At the ωB97X-D3(BJ) level, the gas-phase ligand-exchange reaction SiCl$_4$ + AlH(CH$_3$)$_2$ → SiHCl$_3$ + Al(CH$_3$)$_2$Cl shows a ΔS$_{TS}$ (298 K, 1 bar, singlet, step 2 of 2, vs. separated reactants) of -166.4 J/(mol K) and a zero-point energy contribution to the transition-state enthalpy relative to the separated reactants (singlet pathway, step 2 of 2) of 11.1 kJ/mol.
At the ωB97X-D3(BJ) level, the gas-phase ligand exchange WOCl4 + Al(N(CH3)2)3 → WO(N(CH3)2)Cl3 + Al(N(CH3)2)2Cl shows a ΔS$_{TS}$ (298 K, 1 bar, singlet, step 2 of 2, vs. separated reactants) of -190.1 J/(mol K) and a zero-point energy contribution to the transition-state enthalpy relative to the separated reactants (singlet pathway, step 2 of 2) of 6.5 kJ/mol.
At the ωB97X-D3(BJ) level, the gas-phase oxidative addition Rh(acac)(CO) + SiH2Cl2 → Rh(SiH2Cl)(acac)Cl(CO) (acac: acetylacetonate) shows a ΔS$_{TS}$ (298 K, 1 bar, singlet, step 2 of 2, vs. separated reactants) of -189.8 J/(mol K) and a zero-point energy contribution to the transition-state enthalpy relative to the separated reactants (singlet pathway, step 2 of 2) of 3.4 kJ/mol.
According to ωB97X-D3(BJ), the gas-phase ligand exchange Ni(acac)2 + AlH3 → NiH(acac) + AlH2(acac) (acac: acetylacetonate) (remark: a ground state's spin is unsure) has a transition-state entropy at 298 K and 1 bar (relative to the separated reactants, triplet path, step 2 of 2) of -173.1 J/(mol K) and a zero-point contribution to the transition-state enthalpy (relative to the separated reactants, triplet path, step 2 of 2) of 15.3 kJ/mol.
According to ωB97X-D3(BJ), the gas-phase ligand-exchange reaction Ga(CH$_3$)$_3$ + TiCl$_4$ → Ga(CH$_3$)$_2$Cl + Ti(CH$_3$)Cl$_3$ has a ΔS$_{TS}$ (298 K, 1 bar, singlet, step 2 of 2, vs. separated reactants) of -174.5 J/(mol K) and a zero-point energy contribution to the transition-state enthalpy relative to the separated reactants (singlet pathway, step 2 of 2) of 5.4 kJ/mol.
According to ωB97X-D3(BJ), the exchange reaction Rh(CH2CHCH2)(CO)2(g) + AlCl3(g) → RhCl(CO)2(g) + Al(CH2CHCH2)Cl2(g) has a ΔS$_{TS}$ (298 K, 1 bar, singlet, step 1 of 2, vs. separated reactants) of -188.1 J/(mol K) and a zero-point energy contribution to the transition-state enthalpy relative to the separated reactants (singlet pathway, step 1 of 2) of 3.6 kJ/mol.
According to ωB97X-D3(BJ), the gas-phase oxidative addition of N$_2$H$_4$ to MoCl$_4$ to form Mo(NH$_2$)$_2$Cl$_4$ (remark: spin-contaminated) has a ΔS$_{TS}$ (298 K, 1 bar, singlet, step 1 of 2, vs. separated reactants) of -171.1 J/(mol K) and a zero-point energy contribution to the transition-state enthalpy relative to the separated reactants (singlet pathway, step 1 of 2) of 7.9 kJ/mol.
According to ωB97X-D3(BJ), the gas-phase reaction Al(CH3CH(CH3)O)(CH3)2 + cyclo[OSiH2OSiH2OSiH2OSiH2] → Al(OSiH2OSiH2OSiH2OSiH2OCH(CH3)2)(CH3)2 (second reactant: a molecular model of a siloxane ring of four Si; surface modeled: silica) has a ΔS$_{TS}$ (298 K, 1 bar, singlet, step 2 of 2, vs. separated reactants) of -239.6 J/(mol K) and a zero-point energy contribution to the transition-state enthalpy relative to the separated reactants (singlet pathway, step 2 of 2) of 9.2 kJ/mol.
According to ωB97X-D3(BJ), the gas-phase ligand-exchange reaction TaF$_5$ + Al(CH$_3$)$_3$ → Ta(CH$_3$)F$_4$ + Al(CH$_3$)$_2$F has a ΔS$_{TS}$ (298 K, 1 bar, singlet, step 2 of 2, vs. separated reactants) of -180.5 J/(mol K) and a zero-point energy contribution to the transition-state enthalpy relative to the separated reactants (singlet pathway, step 2 of 2) of 7.4 kJ/mol.
According to ωB97X-D3(BJ), the gas-phase ligand-exchange reaction Rh(CH$_2$CHCH$_2$)(CO)$_2$ + SiH$_2$Cl$_2$ → RhCl(CO)$_2$ + SiH$_2$ClCH$_2$CHCH$_2$ has a ΔS$_{TS}$ (298 K, 1 bar, singlet, step 2 of 2, vs. separated reactants) of -186.2 J/(mol K) and a zero-point energy contribution to the transition-state enthalpy relative to the separated reactants (singlet pathway, step 2 of 2) of 5.4 kJ/mol.
At the ωB97X-D3(BJ) level, the gas-phase ligand exchange Rh(C2H4)2(acac) + AlH3 → RhH(C2H4)2 + AlH2(acac) (acac: acetylacetonate) shows a ΔS$_{TS}$ (298 K, 1 bar, singlet, step 2 of 2, vs. separated reactants) of -154.4 J/(mol K) and a zero-point energy contribution to the transition-state enthalpy relative to the separated reactants (singlet pathway, step 2 of 2) of 13.5 kJ/mol.
At the ωB97X-D3(BJ) level, the oxidative addition reaction IrCl3 + H2 → IrH2Cl3 in the gas phase shows a ΔS$_{TS}$ (298 K, 1 bar, singlet, step 2 of 2, vs. separated reactants) of -121.7 J/(mol K) and a zero-point energy contribution to the transition-state enthalpy relative to the separated reactants (singlet pathway, step 2 of 2) of 13.9 kJ/mol.
According to ωB97X-D3(BJ), the gas-phase oxidative addition of H$_2$ to Rh(CH$_2$CHCH$_2$)(CO)$_2$ to form RhH$_2$(CH$_2$CHCH$_2$)(CO)$_2$ has a ΔS$_{TS}$ (298 K, 1 bar, singlet, step 1 of 2, vs. separated reactants) of -116.7 J/(mol K) and a zero-point energy contribution to the transition-state enthalpy relative to the separated reactants (singlet pathway, step 1 of 2) of 10.1 kJ/mol.